Q: What does rev-vdW-DF2//r²SCAN+rVV10 give for TiBr₄ on α-cristobalite SiO₂(101) with 2.4 trimethylsiloxy and 2.4 OH groups per nm² (intact molecule, surface coverage 0.61 nm^-2) (remark: not checked against measurements; distant slab atoms move, so it may depend on the cell's size; one of several forms of this termination)?
A: The adsorption energy (negative if bound) is -0.33 eV.